1. bare Ni(111) substrate, ordered monolayer of the phosphonic acid C11H26NO3P (R-PO(OH)2 → RPO3H* + ½ H2, R = 11-aminoundecyl), 3.85 molecules per nm², 1 per cell: r²SCAN+rVV10 on rev-vdW-DF2 geometries (remark: not checked against measurements; uncertain by about 0.2 μB) change in slab spin moment due to the molecular overlayer (ferromagnetic state) 0.2 μB per molecule